Q: What does DFT-r2SCAN give for Pd4BiAs3 [Imm2]?
A: The imaginary part of the dielectric constant due to interband transitions at 3 eV is 14 and the imaginary part of the dielectric constant due to interband transitions at 5 eV is 7.3.

Q: What does DFT-r2SCAN give for La3Mg2Ga [Cmmm]?
A: The imaginary part of the dielectric constant due to interband transitions at 0.5 eV is 52, the imaginary part of the dielectric constant due to interband transitions at 0.75 eV is 30, the imaginary part of the dielectric constant due to interband transitions at 1 eV is 36, the imaginary part of the dielectric constant due to interband transitions at 1.25 eV is 41, the imaginary part of the dielectric constant due to interband transitions at 1.5 eV is 31 and the imaginary part of the dielectric constant due to interband transitions at 2 eV is 21.

Q: What does DFT-r2SCAN give for ScHf2Pt3 [Pmmn]?
A: The imaginary part of the dielectric constant due to interband transitions at 3 eV is 5.7 and the imaginary part of the dielectric constant due to interband transitions at 5 eV is 15.

Q: What does r²SCAN+rVV10 give for BaSrRhP [Amm2]?
A: The imaginary part of the dielectric constant due to interband transitions at 3 eV is 10 and the imaginary part of the dielectric constant due to interband transitions at 5 eV is 6.5.

Q: What does DFT-r2SCAN give for ErAu3Al7 [R-3c]?
A: The imaginary part of the dielectric constant due to interband transitions at 0.5 eV is 20, the imaginary part of the dielectric constant due to interband transitions at 0.75 eV is 19, the imaginary part of the dielectric constant due to interband transitions at 1 eV is 24, the imaginary part of the dielectric constant due to interband transitions at 1.25 eV is 31, the imaginary part of the dielectric constant due to interband transitions at 1.5 eV is 29 and the imaginary part of the dielectric constant due to interband transitions at 2 eV is 33.

Task: estimate the DFT-r2SCAN result for Y3Ga4Ge2 [P-62m].
Answer: imaginary part of the dielectric constant due to interband transitions at 3 eV 21 and imaginary part of the dielectric constant due to interband transitions at 5 eV 6.2

Task: estimate the DFT-r2SCAN result for Mg4Ag [I4/m].
Answer: imaginary part of the dielectric constant due to interband transitions at 3 eV 3.1 and imaginary part of the dielectric constant due to interband transitions at 5 eV 0.68

Q: What does DFT-r2SCAN give for Ca5Au3 [I4/mcm]?
A: The imaginary part of the dielectric constant due to interband transitions at 0.5 eV is 68, the imaginary part of the dielectric constant due to interband transitions at 0.75 eV is 43, the imaginary part of the dielectric constant due to interband transitions at 1 eV is 36, the imaginary part of the dielectric constant due to interband transitions at 1.25 eV is 31, the imaginary part of the dielectric constant due to interband transitions at 1.5 eV is 19 and the imaginary part of the dielectric constant due to interband transitions at 2 eV is 10.